DFT results

Compound; Symmetry; Case; Method; Remark; Result
4H-SiC; -; germanium at the silicon position complexed with a vacancy on the silicon sublattice; HSE06; Ge_Si–v_Si can rearrange into a lower defect; "total magnetic moment in charge state -1 3 Bohr magnetons; total magnetic moment in charge state -3 1 Bohr magnetons"
zinc-blende CdTe; F-43m; As on Te's site next to a vacancy of Cd; HSE06; As_Te–v_Cd can rearrange into a lower defect; total magnetic moment in charge state -2 1 Bohr magnetons
monoclinic HfO2; -; oxygen divacancy; HSE06; another spin is within 0.1 eV; total magnetic moment in charge state -2 0 Bohr magnetons
alpha-Al2O3; R-3c; C on O's site next to Mg on Al's site; HSE06; -; total magnetic moment in charge state 0 1 Bohr magnetons
GaN; -; iron at the gallium position complexed with an interstitial fluorine atom; HSE06; "Fe_Ga–F_i(+1) can rearrange into a lower defect; Fe_Ga–F_i can rearrange into a lower defect"; total magnetic moment in charge state +1 3 Bohr magnetons
ordered Hf0.5Zr0.5O2; Pc; hafnium–oxygen divacancy, ordered alloy; HSE06; -; "total magnetic moment in charge state -2 0 Bohr magnetons; total magnetic moment in charge state -3 1 Bohr magnetons"
quartz (SiO2); P3221; zirconium at the silicon position complexed with an interstitial fluorine atom; HSE06; "Zr_Si–F_i(+1) can rearrange into a lower defect; Zr_Si–F_i can rearrange into a lower defect; the host may rearrange around Zr_Si–F_i(+1)"; total magnetic moment in charge state +1 0 Bohr magnetons